Simulation summary

Compound  Symmetry  Functional  Bulk modulus [GPa]  lab value
γ'-molybdenum monocarbide  P6₃/mmc  r²SCAN  348  -
tetragonal Al₄FeV  P4/mmm  r²SCAN  115  -
tetragonal Al₂AuRbTe₄  I4₁/acd  r²SCAN  23  -
orthorhombic Fr₄SeCl₂  Cmmm  r²SCAN  6  -
cubic Ga₃InAs₄  P-43m  r2SCAN+rVV10  70  -
cubic Y₃LiC  Pm-3m  r²SCAN  62  -
Au5ZnSi  P4/mmm  r²SCAN  140  -
rhombohedral scandium trialuminide (ScAl₃)  R-3m  r²SCAN  93  ScAl3 (L1_2, Pm-3m): bulk modulus 99 GPa (298 K)